formula & space group & system & functional & remark & result \\
\hline
CdHgI₄ & P4̄m2 & - & r²SCAN+D3(BJ) & - & calculated band gap 1.90 eV \\
CoPtPdNi & P4mm & - & PET-OMat-S (machine-learned potential) & - & elastic constant C44 106.4 GPa; Poisson's ratio (Hill average) 0.289; longitudinal speed of sound in a polycrystal 4.641 km/s; transverse speed of sound in a polycrystal 2.527 km/s; elastic Debye temperature 354.2 K \\
In3GaSe3S & P3m1 & -0.8% biaxial strain in the (0001) plane & PBE+D3(BJ) & - & volume 26.8 Å³/atom \\
HgPbSe₂ & - & two-dimensional structure & DFT-PBEsol & - & mean electron effective mass 0.05 m_e \\
InGa5P6 & Cm & +2.4% shear strain between [100] and [001] & DFT-PBE & - & energy relative to the unstrained cell 1.487 meV/atom; shear stress 0.916 GPa \\
GaIn₅Se₂Te₄ & - & two-dimensional structure & DFT-PBEsol & - & electron affinity 3.95 eV \\
Al₄P₃Sb & Cm & applied [010]–[001] shear of +3.6% & DFT-r2SCAN & - & mean distance to the nearest neighbour 2.397 Å; shortest distance from Sb to its first shell of neighbours 2.569 Å; longest distance from Sb to its first shell of neighbours 2.631 Å \\
C₄CoPr₂ & Ibam & - & DFT-PBE & - & formation energy -0.14 eV/atom \\
MgCd2Te3 & P3m1 & - & DFT-PBEsol & - & hole mass (harmonic mean over directions) 0.241 m_e \\
α-Ga₄GeO₈ & C2/m & - & DFT-r2SCAN & doubtful: it includes the strain energy of another functional's geometry & formation energy -2.05 eV/atom \\
WCrSe4 & P-6m2 & - & DFT (LDA) & - & mean electron effective mass 1.39 m_e \\
Au₃Pd₃Sn₂ & Pmm2 & biaxial ε∥ = -0.8%, (001) plane & DFT (LDA) & - & calculated band gap 0.00 eV \\